Compound  Space group  Theory  Remark  Mixing enthalpy with respect to P63/m Si3P4 and P63/m Ge3P4 [meV per atom]
ordered Si0.5Ge2.5P4  No. 6  optB86b-vdW  doubtful: it includes the strain energy of another functional's geometry  5.303